{"formula": "CaZrHg6", "sg": "Fm-3m", "xc": "linear response in PBEsol", "electron-phonon coupling strength": 0.67}
{"formula": "ZnLi₂GeTe₄", "sg": "I4̄, tetragonal", "xc": "r2SCAN with spin-orbit coupling", "CBM spin splitting (r2SCAN) [meV]": 5, "Rashba coupling strength α_R at the bottom of the conduction band in r2SCAN [eV Å]": 0.16, "r²SCAN single-axis weight of the spin polarisation at the bottom of the conduction band [%]": 50, "overall proportion of CBM spin polarization along one axis from r2SCAN [%]": 50, "ΔE_valley (VBM, r2SCAN) [meV]": 0.000}